Computed values

formula  symmetry  case  method  remark  result
In-Ga-Zn oxide (amorphous, 1:3:6 metal atomic ratio)  -  O atom (bonded to 4 Zn at 1.93 to 2.20 Å), quenched sample no. 6, free of defects  r2SCAN  such values missed their lab check; a learned potential made the glass; the sign means little, as η is near 1  ¹⁷O quadrupolar coupling constant C_Q -1.23 MHz; EFG asymmetry parameter η 0.94
reaction Mo(PF₃)* → Mo* + PF₃* on Mo/N-terminated β-Mo₂N(001)  -  -  r²SCAN+rVV10//rev-vdW-DF2  the same calculation in rev-vdW-DF2 missed its lab check; further bonds break past the saddle; the top lies below the separated reactants or products  ETS − EIS, with the adsorbed reactant as initial state 0.20 eV
c-boron nitride  -  vacancy–O defect pair (VB–ON), charge -1, spin 1/2, about Cs symmetry, nucleus: O with 3 B at 1.52 Å, part of the defect, 2.82 Å from the atom with the most spin  HSE06  -  ¹⁷O hyperfine coupling (Axx + Ayy + Azz)/3 3.18 MHz; ¹⁷O dipolar hyperfine coupling T (A∥ = a_iso + 2T) -0.51 MHz; ¹⁷O CQ 8.53 MHz; EFG asymmetry parameter η 0.01; integrated spin magnetization in the atom's Voronoi volume 0.001 electrons; local p-channel spin population (PAW-sphere projection) 0.001 electrons
C-type scandia  -  C interstitial (Cᵢ)  r2SCAN  the spin is unsure; a lower state may be missing  no. of unpaired e⁻ (charge -1) 1; no. of unpaired e⁻ (charge -2) 0.0
amorphous In-Ga-Zn oxide (In:Ga:Zn = 5:1:6)  -  O atom (bonded to 1 In and 3 Zn; 3.27 Å from the defect) at interstitial H (charge -1; as H on metal; nearest metals Zn at 1.6 Å, In at 2.0 Å, In at 3.3 Å, In at 3.3 Å and Zn at 3.4 Å)  HSE06 on r²SCAN geometries  such values missed their lab check; a learned potential made the glass; usually not the lowest form at this charge  ¹⁷O quadrupolar coupling constant C_Q 2.27 MHz
Mo (molybdenum)  Im-3m, cubic  random substitution of molybdenum by titanium, 6.0 defects per 100 lattice sites, static lattice, directionally averaged  PBEsol + Kubo-Greenwood  -  ρ0 4.8 μΩ·cm; concentration-normalised residual resistivity of the defects 0.80 μΩ cm per % of sites
Al₂O₃ on InGaZn₄O₇ (both amorphous)  -  O atom (bonded to 1 S at 1.59 Å and 2 Al at 1.83 to 2.13 Å; bonded to the added S; 1.7 Å into the amorphous Al2O3 from the interface) at an O vacancy with added S (charge +6; 0.9 Å into the amorphous Al2O3 from the interface) in a stack  PBEsol ΔSCF on HSE06 geometries  atoms' shifts narrowly missed their lab check; one small model of the interface; includes a wider rearrangement of the stack; an unsure alignment; atoms move off their sites; the passivant doesn't stay bonded at the defect  defect-induced shift in the O 1s binding energy of the same atom 3.01 eV; initial-state contribution to the O 1s core-level shift relative to the same atom without the defect 3.02 eV; final-state relaxation contribution to the O 1s BE shift vs. the same atom with no defect -0.01 eV
(V_O + N) complex near the interface of an amorphous Al₂O₃ layer on ZnO(11-20)  -  within non-crystalline Al₂O₃, 0.5 Å from interface no. 1  HISS  one site in one model; not checked against measurements  binding energy of N relative to a free N atom (positive if bound), charge state 0 before and after binding 5.94 eV